DFT results

With HSE06 on r2SCAN geometries, we obtain for the Si vacancy at the Si core of the Frank partial of vacancy type in CSi (P63mc, No. 186) (4H, 1/4[0001] Burgers vector, ⟨11-20⟩ line, (0001) fault, lowest core configuration found, one defect per 12.3 Å of dislocation line) (remark: not checked against measurements; a neighbour fills the vacancy at the core or in the bulk) an ε(+1/-1) − E_VBM in the bulk of 2.05 eV, an ε(-1/-2) − E_VBM in the bulk of 2.41 eV and an ε(-2/-3) − E_VBM in the bulk of 2.68 eV.
With r²SCAN, we obtain for As on Ga's site at the As core of the 90° Shockley partial in AsGa (F-43m, No. 216) (Burgers vector 1/6⟨112⟩, line along ⟨110⟩, glide plane (111), core structure: glide set, with the double-period reconstruction, one defect per 16.0 Å of line) (remark: not checked against measurements; includes the potential of a charged line, which depends on the cell) a Fermi level above the bulk VBM at which the defect at the core changes between charge states 0 and -1 of 0.33 eV and a Fermi level above the bulk VBM at which the defect at the core changes between charge states -1 and -2 of 0.42 eV.
Calculations on H substituting for N at an a-type threading edge dislocation (TED) in GaN (P63mc, No. 186) (Burgers vector 1/3⟨11-20⟩, line along [0001], glide plane (1-100), core structure: 5/7 ring, one defect per 10.4 Å of line) with r²SCAN (remark: not checked against measurements) yield an ε(+2/0) − E_VBM in the bulk of 1.68 eV.
Calculations on 30° Shockley partial dislocation with an C interstitial in Si (Fd-3m, No. 227) (Burgers vector 1/6⟨112⟩, line along ⟨110⟩, glide plane (111), core structure: glide set, with its core atoms paired along the line, one defect per 15.4 Å of line) with r²SCAN (remark: not checked against measurements) yield an ε(+1/0) − E_VBM in the bulk of 0.12 eV and an ε(0/-1) − E_VBM in the bulk of 0.69 eV.